DFT results

Formula; Space group; System; Functional; Remark; Result
SiH3 adsorbed on Ni/Si-terminated NiSi(111) precovered with 1.9 Me-amd per nm²; -; 1.54 nm² cell, Me-amd: N,N'-dimethylacetamidinate; r²SCAN+rVV10//rev-vdW-DF2; "the same calculation in rev-vdW-DF2 missed its lab check on clean surfaces; the layer rearranges into a higher form than its reference, and a lower one may exist; the search may have missed a lower arrangement of the layer; the clean surface's cell may differ in width"; change in adsorption energy from the clean surface (positive if weaker) 0.35 eV
the reaction SiF3I* → SiF3* + I* on Si-terminated ZrSi2(021) (axes c < a < b); -; -; RPBE//rev-vdW-DF2; "the saddle is mainly another motion than the bond's breaking; the reactant is unbound in this method, so this means little"; activation barrier from the adsorbed reactant 0.25 eV
unpassivated clean GaSb(110) surface; -; reaction Be (adatom) + Ga (top layer) → Be (top layer) + Ga (adatom) (incorporation of an adatom), lateral cell area of 1.58 nm²; HSE06-D3(BJ)//r²SCAN+rVV10; "not checked against measurements; includes a rearrangement of the surface"; incorporation energy (negative if favourable) -0.92 eV
monoclinic HfO₂(1̄11) fluorinated to 18.3 F atoms/nm²; -; "surface Hf atom (bonded to 3 O and 4 F, and to S of the adsorbate; 2.1 Å below the adsorbate-free surface's top heavy atom) beside intact adsorbed H2S, adsorbed at a surface density of 0.76 × 10¹⁴ per cm²"; HSE06 ΔSCF on r²SCAN+rVV10 geometries; "its lab check passed, but had no case like this; the surface is metastable, as it has a lower form; a bond of the surface opens; less sure for a transition metal in a compound"; core-level Hf 4f7/2 binding-energy shift (relative to the substrate's own line) 0.98 eV
reaction SiHCl₃* → SiCl₃* + H* on Si-terminated CoSi₂(111) precovered with 1.3 iPr-amd per nm²; -; 1.49 nm² cell, iPr-amd: N,N'-diisopropylacetamidinate; RPBE//rev-vdW-DF2; -; energy of the transition state relative to the gas-phase reactant 2.08 eV
monoclinic zirconia; P2₁/c; complex of a Ti substitutional on Zr and a vacancy on the O sublattice, q = +2, 3-fold coordinated O site, host O–Zr bond lengths 2.05–2.16 Å; r²SCAN; -; "Bader charge of O (one atom 1.9 Å from the defect's centre) -1.28 e; Bader charge of O (one atom 2.0 Å from the defect's centre) -1.23 e; Bader charge of O (one atom 2.2 Å from the defect's centre) -1.31 e; Bader charge of O (one atom 2.4 Å from the defect's centre) -1.33 e; Bader charge of Zr (one atom 2.8 Å from the defect's centre) 2.64 e; Bader charge of O (mean over 2 atoms 2.9 Å from the defect's centre) -1.29 e"
first TS of the aqueous Cd(OH)(H₂O)₂-SH + HBr reaction (Cd-S bond breaking, cluster model of CdS); -; "3 further explicit waters, etchant at 1 mol/L, its parts already together, a path on which the metal first binds the new group; at this point: Cd-Br forms"; B3LYP-D4/C-PCM; -; "Cd-S distance (bond to the leaving group) 2.491 Å; magnitude of the imaginary frequency 50 cm-1; Cd-Br distance (forming bond) 3.225 Å; angle between the forming bond and the bond to the leaving group 178 degrees"
Hf₀.₅Zr₀.₅O₂/SiO₂ gate stack on Si(001); -; "Hf atom (bonded to 6 O at 1.97 to 2.41 Å; 4.3 Å from the defect's centre; 0.7 Å into the amorphous SiO2 from the SiO2/Hf0.5Zr0.5O2 interface nearest the channel's lower face) at interstitial H (charge +1; 2.8 Å into the amorphous SiO2 from the SiO2/Hf0.5Zr0.5O2 interface nearest the channel's lower face) in a stack"; PBEsol ΔSCF on HSE06 geometries; "atoms' shifts narrowly missed their lab check; one small model of the interface; without the defect, a final state kept from drawing electrons into an empty level; a final state kept from drawing electrons into an empty level; the frozen core made Hf's shifts 21% too large in test molecules"; "core-level Hf 4f binding-energy shift (relative to the same atom without the defect) 0.31 eV; initial-state part of the Hf 4f shift (relative to the same atom without the defect) 0.33 eV; final-state (screening) part of the Hf 4f shift (relative to the same atom without the defect) -0.02 eV"
amorphous SiO₂ with a surface OH density of 4.1 nm⁻²; -; "reaction O-H* + O-Ti(OEt)3* → (O)2Ti(OEt)2* + EtOH (later ligand exchange; following O-H* + Ti(OEt)4 → O-Ti(OEt)3* + EtOH; the grafted Ti is bonded to one O of the surface), lateral cell size 1.45 nm²"; transition-state theory on r²SCAN+rVV10; "this method missed its lab check on barriers; may be largely strain; one patch of a glass that a learned potential made; the products lie above the transition state"; "log10 of the rate constant of crossing the barrier in s⁻¹ (100 °C) 5.5; log10 of the rate constant of crossing the barrier in s⁻¹ (200 °C) 6.9; log10 of the rate constant of crossing the barrier in s⁻¹ (300 °C) 7.8; log10 of the rate constant of crossing the barrier in s⁻¹ (400 °C) 8.4"
exchange reaction InCl₃(g) + In(CH₃)₃(g) → In(CH₃)Cl₂(g) + In(CH₃)₂Cl(g); -; -; ωB97M-V//ωB97X-D3(BJ); not checked against measurements; "reaction enthalpy at 298 K -61.5 kJ/mol; Gibbs energy of reaction at 100 °C and 1 bar -63.8 kJ/mol; Gibbs energy of reaction at 200 °C and 1 bar -64.5 kJ/mol; Gibbs energy of reaction at 300 °C and 1 bar -65.1 kJ/mol; Gibbs energy of reaction at 400 °C and 1 bar -65.7 kJ/mol"
reduced-density amorphous InGaZnO₄ (ρ = 5.53 g cm⁻³); -; "O atom (of a hydroxyl; neighbours In at 2.18 Å (which has 6 O), In at 2.25 Å (6 O); H at 0.967 Å; 0.97 Å from the defect) at interstitial H (charge +1; as a hydroxyl; nearest metals In at 2.7 Å, In at 2.8 Å, In at 3.0 Å, Ga at 3.2 Å and Ga at 3.3 Å)"; LAK ΔSCF on r²SCAN geometries; "a learned potential made the glass; includes a lasting rearrangement of the glass; without the cell's charged background, about 0.2 eV higher per unit of positive charge"; core-level O 1s binding-energy shift (relative to its element's mean in the defect-free film) 1.06 eV
bixbyite yttrium oxide; -; interstitial Ni atom, lowest-energy structure on the migration pathway; r²SCAN; not checked against measurements; relaxation volume (charge 0) 11.0 Å³
intermediate in the aqueous cleavage of the Si-O bond of Si(CH3)(OH)2-OSiH3 (a cluster model of a low-k organosilicate) by F⁻; -; "6 further explicit waters, etchant at 1 mol/L, associative path; at this point: adduct"; B3LYP-D4/C-PCM; -; "Si-O distance (bond to the leaving group) 1.806 Å; Si-F distance (new bond) 1.776 Å; angle between the new bond and the bond to the leaving group 172 degrees"
Se atom replacing the N of an N dangling bond backed by two Si, near the Si₃N₄ interface on polar Al₀.₂₅Ga₀.₇₅N faces; -; 3.3 Å deep in a-Si₃N₄ beyond interface no. 1 (metal-polar Al₀.₂₅Ga₀.₇₅N(0001)); TASK; "one site in one model; shallow levels aren't counted; includes a wider rearrangement of the stack; the carrier is trapped on other atoms nearby"; "stable charge with the Fermi level at the VBM of Al0.25Ga0.75N 2 e; stable charge with the Fermi level at the CBM of Al0.25Ga0.75N -2 e"
ordered Hf₀.₅Zr₀.₅O₂; Pc; complex of a F substitutional on O and a Ga substitutional on Hf, polar orthorhombic phase, Hf and Zr in alternate (001) planes, charge -1, spin 1/2, on the O site with 2 Hf and 1 Zr at a mean 2.11 Å, about C1 symmetry, nucleus: O with 1 Ga at 1.98 Å, 2 Zr at 2.15 to 2.21 Å and 1 Hf at 2.21 Å, 1.98 Å from the atom with the most spin; r²SCAN on HSE06 geometries; "this charge is never the stable one; in a test radical the isotropic part was over 25% off the all-electron value"; "isotropic ¹⁷O hyperfine coupling a -74.3 MHz; axial ¹⁷O hyperfine coupling b (A∥ = a + 2b) -7.31 MHz"
corundum (alumina); -; complex of a C substitutional on Al and a Zn substitutional on Al, charge -1, spin 1/2, about C1 symmetry, nucleus: Al with 6 O at 1.76 to 2.22 Å, 3.21 Å from the atom with the most spin; r²SCAN on HSE06 geometries; the isotropic part lacks core polarization; "isotropic ²⁷Al hyperfine coupling a 13.6 MHz; axial ²⁷Al hyperfine coupling b (A∥ = a + 2b) 1.32 MHz"
exchange reaction AlH(C₂H₅)₂(g) + SiH₄(g) → AlH₂(C₂H₅)(g) + SiH₃CH₂CH₃(g); -; -; PBE0-D3(BJ)//ωB97X-D3(BJ); not checked against measurements; activation enthalpy at 298 K (from separated reactants, singlet path) 69.1 kJ/mol
H-covered InP(001)-2×2; -; neutral O atom on P's site, one H on each dimer, 1.39 nm² cell; HSE06-D3(BJ)//r²SCAN+rVV10; "r2SCAN+rVV10 missed its lab check; includes a rearrangement of the surface; the dopant has lost some of that site's bonds"; segregation energy from the ninth atomic layer to the top atomic layer (a covered site) (negative if favourable) -1.18 eV
wurtzite zinc oxide; -; complex of a Cu substitutional on Zn and a S substitutional on O, net charge 0, electron spin 1/2, roughly Cs local symmetry; HSE; -; "net spin on all the Cu atoms 0.70 electrons; net spin on all the O atoms 0.16 electrons; net spin on all the S atoms 0.12 electrons; net spin on all the Zn atoms 0.02 electrons"
GaAs (110) surface, bare before adsorption, with 5.9 × 10¹⁴ Br atoms/cm² adsorbed; -; removal of one surface atom as AsBr3(g), A = 1.35 nm² per surface cell; HSE06//r²SCAN+rVV10; "not checked against measurements; a rebuilt layer, which a real surface needn't reach; an upper bound"; removal energy (at the easiest site found, with any ligands taken from the surface) 3.46 eV
t-phase Hf₀.₅Zr₀.₅O₂ (P42/nmc) with 3.12% Zn (cation-site basis) and 1.56% compensating O vacancies (O-site basis); -; epitaxial constraint: polar phase (111), biaxial strain +2%, orientation of lowest energy for this phase, 1 SQS, Zr₁₆Hf₁₅ZnO₆₃; r²SCAN; "not checked against measurements; the tetragonal cell is distorted, and is tetragonal only on average"; calculated band gap (counting any defect levels) 4.52 eV
CH₃CH₂CHC on the (100) surface of rhodium; -; -; rev-vdW-DF2; -; "net Bader charge on the adsorbate -0.36 e; work function change on adsorption (one adsorbate per 1.16 nm²) -0.47 eV; highest harmonic wavenumber of the adsorbate 3016 cm-1"
near-interfacial oxygen vacancy in the SiO₂/Si(110) system; -; 5.0 Å into the amorphous SiO2 from interface 1, total charge 0, reaction: Si-Si + H2 → Si-H + H-Si; HISS; "one path at one site in one model; not checked against measurements"; "energy of the initial state relative to the neutral site alone and H2 in the gas 0.12 eV; energy of the transition state relative to the neutral site alone and H2 in the gas 2.30 eV; energy of the final state relative to the neutral site alone and H2 in the gas -0.61 eV"
Br-substituted AlN(0001) (9.0 OH replaced per nm², top Al initially 75% OH-capped and 25% H₂O-capped); -; removal of one surface atom as AlBr3(g), A = 1.00 nm² per surface cell; rev-vdW-DF2//r²SCAN+rVV10; "not checked against measurements; a rebuilt layer, which a real surface needn't reach; an upper bound; the polar slab has an unscreened field; the starting surface has a lower form"; removal energy (at the easiest site found, with any ligands taken from the surface) 2.71 eV